Task: estimate the r2SCAN ΔSCF on r2SCAN+rVV10 geometries result for a C atom (in C10H10Hf; bonded to H and 2 C, and to 2 W of the surface; one of 2 alike) of reacted HfCp2Me2 (split into C10H10Hf (on W) and 2 × CH3 (on W)) on uncovered (110) face of tungsten (coverage 0.88 × 10¹⁴ cm⁻²) (remark: not checked against measurements; other products may be lower).
Answer: core-level C 1s binding-energy shift (relative to C bonded to H, 2 C and Hf in gaseous HfCp2Me2, after adding the adsorbate-free surface's work function) -0.64 eV, initial-state part of the C 1s shift (relative to C bonded to H, 2 C and Hf in gaseous HfCp2Me2, after adding the adsorbate-free surface's work function) 2.06 eV and final-state (screening) part of the C 1s shift (relative to C bonded to H, 2 C and Hf in gaseous HfCp2Me2, after adding the adsorbate-free surface's work function) -2.70 eV

Task: estimate the PBEsol ΔSCF on r2SCAN geometries result for a pair made of As at the Si position and an interstitial O atom in 4H-silicon carbide (4H polytype, charge -1, on the Si site with 4 C at 1.88 to 1.89 Å, atom: C with 3 Si at 1.84 to 1.97 Å, 1 As at 1.94 Å and 1 O at 2.35 Å, 1.9 Å from the defect) (remark: such values missed their lab check).
Answer: core-level C 1s binding-energy shift (relative to the same site in the perfect crystal) 0.01 eV and core-level C 1s binding-energy shift (relative to the mean over C's sites in the perfect crystal) -0.01 eV

Task: estimate the RPBE ΔSCF on r2SCAN+rVV10 geometries result for a C atom (in C3NiO3; bonded to O and Ni, and to Ni of the surface; one of 2 alike) of reacted Ni(CO)4 (split into C3NiO3 (on Al and Ni) and CO (on Ni)) on bare NiAl (110) substrate (coverage 1.08 × 10¹⁴ cm⁻²) (remark: not checked against measurements; other products may be lower).
Answer: core-level C 1s binding-energy shift (relative to C bonded to O and Ni in gaseous Ni(CO)4, after adding the adsorbate-free surface's work function) -3.33 eV

Q: What does RPBE ΔSCF on r2SCAN+rVV10 geometries give for a C atom (bonded to 4 C) of intact adsorbed tBuCOOH on O-precovered Ru(0001) (0.25 ML, hcp sites, 2×2) (coverage 0.99 × 10¹⁴ cm⁻²) (remark: not checked against measurements; the hole is probably overscreened in this small cell)?
A: The core-level C 1s binding-energy shift (relative to C bonded to 4 C in gaseous tBuCOOH, after adding the adsorbate-free surface's work function) is -0.54 eV.

Task: estimate the r2SCAN ΔSCF on r2SCAN+rVV10 geometries result for a C atom (in C7H6O; bonded to H, O and C, and to N of the surface) of reacted benzaldehyde (inserted into a surface Si-N bond) on amorphous Si3N4 surface with 4.3 NH2 and 4.3 NH groups per nm² (coverage 0.86 × 10¹⁴ cm⁻²) (remark: not checked against measurements; one small patch, and a learned potential made the glass; the surface is metastable, as it has a lower form; other products may be lower).
Answer: core-level C 1s binding-energy shift (relative to C bonded to H, O and C in gaseous benzaldehyde) -1.11 eV, initial-state part of the C 1s shift (relative to C bonded to H, O and C in gaseous benzaldehyde) 0.33 eV and final-state (screening) part of the C 1s shift (relative to C bonded to H, O and C in gaseous benzaldehyde) -1.44 eV

Q: What does PBEsol ΔSCF on r2SCAN+rVV10 geometries give for a C atom (in C5MoO5; bonded to O and Mo; one of 5 alike) of reacted Mo(CO)6 (split into C5MoO5 (on Co and Si) and CO (on Co)) on adsorbate-free CoSi2(111) cut to expose an intact Si-Co-Si sandwich layer (coverage 0.91 × 10¹⁴ cm⁻²) (remark: not checked against measurements; other products may be lower)?
A: The core-level C 1s binding-energy shift (relative to C bonded to O and Mo in gaseous hexacarbonylmolybdenum, after adding the adsorbate-free surface's work function) is -2.12 eV.

Task: estimate the RPBE ΔSCF on r2SCAN+rVV10 geometries result for a C atom (bonded to 3 H and Si; one of 3 alike) of intact adsorbed SiMe3(NMe2) on uncovered (111) face of aluminum (coverage 0.91 × 10¹⁴ cm⁻²) (remark: not checked against measurements; the hole is probably overscreened in this small cell).
Answer: core-level C 1s binding-energy shift (relative to C bonded to 3 H and Si in gaseous SiMe3(NMe2), after adding the adsorbate-free surface's work function) -0.65 eV

Task: estimate the RPBE ΔSCF on r2SCAN+rVV10 geometries result for a C atom (bonded to 2 C and O) of intact adsorbed hexafluoroacetylacetone (enol) on p(2×1)-O/Mo(110) (0.5 ML, threefold hollow) (coverage 0.89 × 10¹⁴ cm⁻²) (remark: not checked against measurements; at best metastable, as a reacted form is lower).
Answer: core-level C 1s binding-energy shift (relative to C bonded to O and 2 C in gaseous Hhfac, 1.23, 1.43 and 1.54 Å from its heavy neighbours, after adding the adsorbate-free surface's work function) -3.40 eV

Task: estimate the HSE06 ΔSCF on r2SCAN+rVV10 geometries result for a C atom (in C4H12NSi; bonded to 3 H and N; one of 2 alike) of reacted SiMe2(NMe2)2 (split into C4H12NSi (on Ge and Si) and C2H6N (on Si)) on bare Si0.5Ge0.5(100), with buckled dimers (p(2×2)) (coverage 0.82 per nm²) (remark: not checked against measurements; one random arrangement of the alloy; other products may be lower).
Answer: core-level C 1s binding-energy shift (relative to C bonded to 3 H and N in gaseous SiMe2(NMe2)2) -0.06 eV

Q: What does r2SCAN ΔSCF on r2SCAN+rVV10 geometries give for a C atom (in a molecule with no bond to the surface; bonded to 3 H and C; 1.4 Å below the adsorbate-free surface's top heavy atom) of intact adsorbed acetylacetone (enol) on α-cristobalite SiO2 (101) with a trimethylsiloxy grafting density of 2.4 nm⁻² and a surface OH density of 2.4 nm⁻² (coverage 0.61 × 10¹⁴ cm⁻²) (remark: not checked against measurements; one of several forms of this termination; at best metastable, as a reacted form is lower)?
A: The core-level C 1s binding-energy shift (relative to C bonded to 3 H and C in gaseous Hacac, 1.50 Å from its heavy neighbour) is -1.16 eV, the initial-state part of the C 1s shift (relative to C bonded to 3 H and C in gaseous Hacac, 1.50 Å from its heavy neighbour) is -0.14 eV and the final-state (screening) part of the C 1s shift (relative to C bonded to 3 H and C in gaseous Hacac, 1.50 Å from its heavy neighbour) is -1.02 eV.

Q: What does PBEsol ΔSCF on r2SCAN+rVV10 geometries give for a C atom (in C3H10NSi; bonded to 3 H and Si; one of 2 alike) of reacted SiMe3(NHSiMe3) (split into C3H10NSi (on Ta) and C3H9Si (on Ta)) on clean, distorted cubic TaN(100) surface (coverage 0.65 × 10¹⁴ cm⁻²) (remark: not checked against measurements; the thin slab distorts; the surface is metastable, as it has a lower form; the slab is probably too thin, so it may be 0.4 eV off; other products may be lower; the hole is probably overscreened in this small cell; a charge-transfer final state, so the main line may lie higher)?
A: The core-level C 1s binding-energy shift (relative to C bonded to 3 H and Si in gaseous SiMe3(NHSiMe3), after adding the adsorbate-free surface's work function) is -1.06 eV.

Q: What does PBEsol ΔSCF on r2SCAN+rVV10 geometries give for a C atom (in C4H8O; bonded to 3 H and C) of reacted butanal (turned into C4H9O2 (with OH from the slab, on Ti)) on TiN(111) slab capped by a complete O plane in place of the next N plane, with one O–H bond per three capping O atoms (coverage 1.08 × 10¹⁴ cm⁻²) (remark: not checked against measurements; an idealized termination; other products may be lower; the hole is probably overscreened in this small cell)?
A: The core-level C 1s binding-energy shift (relative to C bonded to 3 H and C in gaseous butanal, after adding the adsorbate-free surface's work function) is -1.78 eV.

Q: What does r2SCAN ΔSCF on r2SCAN+rVV10 geometries give for a C atom (bonded to 2 O, and to O and Hf of the surface) of intact adsorbed CO2 on bare, unpassivated (-111) surface of the monoclinic polymorph of HfO2 (coverage 0.76 × 10¹⁴ cm⁻²) (remark: not checked against measurements; less sure, as electrons probably drifted into a level that the hole pulls down)?
A: The core-level C 1s binding-energy shift (relative to C bonded to 2 O in gaseous CO2) is -2.82 eV and the final-state (screening) part of the C 1s shift (relative to C bonded to 2 O in gaseous CO2) is -2.93 eV.

Q: What does HSE06 ΔSCF on r2SCAN+rVV10 geometries give for a C atom (in C6H15O3Si; bonded to 3 H and C; one of 3 alike) of reacted Si(OEt)4 (split into C6H15O3Si (on O and Zn) and C2H5O (on Zn)) on bare amorphous InGaZnO4 (coverage 0.86 per nm²) (remark: not checked against measurements; one small patch, and a learned potential made the glass; other products may be lower)?
A: The core-level C 1s binding-energy shift (relative to C bonded to 3 H and C in gaseous Si(OEt)4) is 0.09 eV.

Q: What does r2SCAN ΔSCF on r2SCAN+rVV10 geometries give for a C atom (in C3H9Si; bonded to 3 H and Si; one of 3 alike) of the adsorbed product of the step O-H* + SiMe3(NMe2) → O-SiMe3* + HNMe2 on hydroxyl-terminated beta-Ga2O3 (010) surface carrying 5.8 OH/nm² at terminal sites and 5.8 OH/nm² at bridging sites (coverage 0.73 × 10¹⁴ cm⁻²) (remark: not checked against measurements; the product may have lower forms)?
A: The core-level C 1s binding-energy shift (relative to C bonded to 3 H and Si in gaseous SiMe3(NMe2)) is -0.84 eV, the initial-state part of the C 1s shift (relative to C bonded to 3 H and Si in gaseous SiMe3(NMe2)) is 0.02 eV and the final-state (screening) part of the C 1s shift (relative to C bonded to 3 H and Si in gaseous SiMe3(NMe2)) is -0.86 eV.

Q: What does r2SCAN ΔSCF on HSE06 geometries give for a C atom (bonded to 3 Si at 1.78 to 1.81 Å; 1.9 Å from the defect's centre; 1.2 Å into the 4H-SiC from the interface) at interstitial H (charge -1; 0.6 Å into the amorphous SiO2 from the interface) in a stack of 4H-SiC(1-100) with an overlayer of SiO2 (remark: atoms' shifts narrowly missed their lab check; one small model of the interface; the H stays a proton, with its electrons on the stack's own atoms)?
A: The core-level C 1s binding-energy shift (relative to the same atom without the defect) is -3.52 eV.

Q: What does HSE06 ΔSCF on r2SCAN+rVV10 geometries give for a C atom (bonded to O and 2 C, and to Si of the surface) of intact adsorbed acetylacetone (enol) on bare Si(100), with buckled dimers (p(2×2)) (coverage 0.85 per nm²) (remark: not checked against measurements; at best metastable, as a reacted form is lower)?
A: The core-level C 1s binding-energy shift (relative to C bonded to O and 2 C in gaseous Hacac, 1.31, 1.38 and 1.49 Å from its heavy neighbours) is -2.33 eV.

Task: estimate the RPBE ΔSCF on r2SCAN+rVV10 geometries result for a C atom (in C10H8Ru; bonded to H, 2 C and Ru; C-C 1.42 to 1.43 Å, C-Ru 2.18 Å; one of 4 alike) of reacted RuCp2 (split into C10H8Ru (on Ir) and 2 × H (on Ir)) on bare Ir(111) (coverage 0.98 per nm²) (remark: not checked against measurements; other products may be lower; a charge-transfer final state, so the main line may lie higher).
Answer: core-level C 1s binding-energy shift (relative to C bonded to H, 2 C and Ru in gaseous RuCp2, after adding the adsorbate-free surface's work function) 0.45 eV

Q: What does RPBE ΔSCF on r2SCAN+rVV10 geometries give for a C atom (bonded to 2 N, and to Cu of the surface) of intact adsorbed 1,3-dimethylimidazol-2-ylidene on uncovered (111) face of copper (coverage 1.14 × 10¹⁴ cm⁻²) (remark: not checked against measurements)?
A: The core-level C 1s binding-energy shift (relative to C bonded to 2 N in gaseous IMe, after adding the adsorbate-free surface's work function) is 0.32 eV.

Q: What does r2SCAN ΔSCF on r2SCAN+rVV10 geometries give for a C atom (bonded to 3 H and C) of intact adsorbed EtOH on clean (100) surface of germanium with p(2×2) ordering of buckled dimers (coverage 0.78 × 10¹⁴ cm⁻²) (remark: not checked against measurements)?
A: The core-level C 1s binding-energy shift (relative to C bonded to 3 H and C in gaseous EtOH) is -0.25 eV, the initial-state part of the C 1s shift (relative to C bonded to 3 H and C in gaseous EtOH) is 1.34 eV and the final-state (screening) part of the C 1s shift (relative to C bonded to 3 H and C in gaseous EtOH) is -1.59 eV.

Task: estimate the r2SCAN ΔSCF on r2SCAN+rVV10 geometries result for a C atom (bonded to H and 2 C) of intact adsorbed acetylacetone (enol) on amorphous Al2O3 with 7.2 F per nm² (coverage 0.90 per nm²) (remark: not checked against measurements; one small patch, and a learned potential made the glass; the surface is metastable, as it has a lower form).
Answer: core-level C 1s binding-energy shift (relative to C bonded to H and 2 C in gaseous Hacac) 1.01 eV, initial-state part of the C 1s shift (relative to C bonded to H and 2 C in gaseous Hacac) 1.78 eV and final-state (screening) part of the C 1s shift (relative to C bonded to H and 2 C in gaseous Hacac) -0.77 eV

Task: estimate the HSE06 ΔSCF on r2SCAN+rVV10 geometries result for a C atom (bonded to H and 2 C; one of 5 alike) of intact adsorbed aniline on bare AlN (10-10) substrate (coverage 1.08 × 10¹⁴ cm⁻²) (remark: not checked against measurements).
Answer: core-level C 1s binding-energy shift (relative to C bonded to H and 2 C in gaseous aniline, 1.39 and 1.40 Å from its heavy neighbours) 0.50 eV

Q: What does HSE06 ΔSCF on r2SCAN+rVV10 geometries give for a C atom (in C2H5S; bonded to 3 H and C) of reacted EtSH (split into C2H5S (on La) and H (on O)) on hydroxyl-covered hexagonal La2O3(0001) bearing 10.0 OH groups per square nanometer (coverage 0.83 × 10¹⁴ cm⁻²) (remark: not checked against measurements; one of several forms of this termination; the surface is metastable, as it has a lower form; other products may be lower; a little less sure, as it converged slowly)?
A: The core-level C 1s binding-energy shift (relative to C bonded to 3 H and C in gaseous EtSH) is -2.07 eV.

Q: What does RPBE ΔSCF on r2SCAN+rVV10 geometries give for a C atom (in C2H5; bonded to 3 H and C; one of 2 alike) of reacted GaEt3 (split into C2H5Ga (on Ni) and 2 × C2H5 (on Si)) on clean NiSi(010) surface (indexed in Pnma with b as the shortest axis) (coverage 0.89 × 10¹⁴ cm⁻²) (remark: not checked against measurements; the thin slab distorts; the surface is metastable, as it has a lower form; other products may be lower)?
A: The core-level C 1s binding-energy shift (relative to C bonded to 3 H and C in gaseous GaEt3, after adding the adsorbate-free surface's work function) is -1.31 eV.